Formula & System & Functional & Remark & Change in adsorption energy from the clean surface (positive if weaker) [eV] \\
\hline
HCOO adsorbed on Rh(111) precovered with 1.9 (Cp) per nm² & 1.57 nm² cell & optB88-vdW//rev-vdW-DF2 & the same calculation in rev-vdW-DF2 missed its lab check on clean surfaces; the clean surface's cell may differ in width & -0.14 \\